Calculated properties

formula, space group, system, method, remark, surface energy per unit area [J m⁻²]
(11-20) rhombohedral Cd4ZnS4Te surface, R3m, 8.3 Å film, PET-OMAD-S+D3(BJ) (machine-learned potential), -, 0.51
(10-10) hexagonal Y3IrAu2In3 surface, P-62m, 13.2 Å film, LDA (VWN), doubtful: it includes the strain energy of another functional's geometry, 1.45
(110) cubic YScZnIn surface, F-43m, 10.0 Å film, DFT-HSE06, doubtful: it includes the strain energy of another functional's geometry, 1.13
(010) orthorhombic CaCu2GaGe surface, Imm2, 12.2 Å film, r2SCAN+SOC, doubtful: it includes the strain energy of another functional's geometry, 1.19
(100) orthorhombic Ta5Pd surface, Cmmm, 4.6 Å film, SevenNet-l3i5 (machine-learned potential), -, 1.48
TiMoAl2, Imm2, "(010) surface, 6.3 Å film", PET-OMat-S (machine-learned potential), -, 1.84
(11-20) hexagonal Ti4CuGaN2 surface, P-6m2, 7.4 Å film, BEEF-vdW, doubtful: it includes the strain energy of another functional's geometry, 2.05
(11-20) rhombohedral Nb2Mo3 surface, R-3m, 9.0 Å film, HSEsol, doubtful: it includes the strain energy of another functional's geometry, 3.13
(100) orthorhombic PtSnSe surface, Pca2_1, 9.4 Å film, HSEsol+SOC, doubtful: it includes the strain energy of another functional's geometry, 1.12
(010) orthorhombic Sr3Al2Si2 surface, Immm, 7.1 Å film, PET-OMat-S (machine-learned potential), -, 0.69
(110) tetragonal ZrTi2Nb2N5 surface, I4mm, 6.5 Å film, DFT-PBEsol, -, 1.49
(11-20) rhombohedral K2Na2HgAs2 surface, R-3m, 5.3 Å film, DFT-PBEsol, -, 0.24